Simulation summary

AlMo₃ (#223), V_Mo–Ar complex, Ar next to 6 Mo and 4 Al | r2SCAN | nearest Ar–Mo separation 2.54 Å | nearest Ar–Al separation 2.64 Å | Ar offset from the closest perfect-lattice Mo position (a vacancy) 0.51 Å